First-principles data

Within MACE-MPA-0+D3(BJ) (machine-learned potential), CsCdP3O6 (R3) is found to have a bulk modulus B of 34 GPa.
cubic Rb₂WCl₆ (Fm3̄m, No. 225) was studied in SevenNet-l3i5 (machine-learned potential), where its bulk modulus B equals 11 GPa.
Within MACE-MPA-0 (machine-learned potential), monoclinic HfSiN₂O (Cm, No. 8) is found to have a bulk modulus B of 96 GPa.
monoclinic Ge₃Hf₃N₈ (Cc, No. 9) was studied in SevenNet-0 (machine-learned potential), where its bulk modulus B equals 113 GPa.
rock-salt LaO (Fm-3m) was studied in PW91, where its bulk modulus B equals 125 GPa.
rhombohedral ordered CdSe₀.₅Te₀.₅ (R3̄m, No. 166) was studied in SevenNet-0 (machine-learned potential), where its bulk modulus B equals 54 GPa.
Within MACE-MPA-0 (machine-learned potential), hexagonal Zr₆AlSiC₄ (P6̄m2, No. 187) is found to have a bulk modulus B of 174 GPa.
Mg3N2O8 (P21/c) was studied in SevenNet-0 (machine-learned potential), where its bulk modulus B equals 74 GPa.
Within PET-MAD-S 1.6 (machine-learned potential), trigonal ordered Na₁.₅Li₁.₅Sb (P3m1, No. 156) is found to have a bulk modulus B of 21 GPa.
monoclinic HfPtS₄ (P2/m, No. 10) was studied in PET-OMAD-S+D3(BJ) (machine-learned potential), where its bulk modulus B equals 51 GPa.
orthorhombic WTiO₄ (Cmmm, No. 65) was studied in GGA-PBEsol, where its bulk modulus B equals 256 GPa.
Within MACE-MPA-0 (machine-learned potential), hexagonal La₂BiFeO₆ (P6̄m2, No. 187) is found to have a bulk modulus B of 121 GPa.